DFT results

Crystal & Symmetry & Theory & Energy relative to the composition-weighted average of BaMo3Te3 and KMo3Te3 in their P63/m forms [meV per atom] \\
\hline
BaKMo6Te6 & P-6, hexagonal & r2SCAN+SOC & -6.269 \\